DFT results

Task: estimate the HISS result for a C dangling bond (backed by three Si) with N in place of the C near the interface of SiO2 on the polar faces of 4H-SiC (1.0 Å into the 4H-SiC from interface 2, the C face, (000-1), of 4H-SiC against SiO2) (remark: one site in one model; shallow levels aren't counted).
Answer: stable charge state across the 4H-SiC band gap 0.00 e